Calculated properties

hexagonal Lu2O3 was studied in r2SCAN, where its mean electronic relative permittivity equals 4.227, its long-wavelength refractive index (mean over directions) equals 2.056 and its birefringence (extraordinary less ordinary index) equals -0.046. Experimentally, Lu2O3 (Ia-3) has an electronic permittivity of 4 and a refractive index of 1.9349 (at 589 nm).
Within LDA, Sb8Te5S7 (Pm) is found to have a theoretical band gap of 0.36 eV.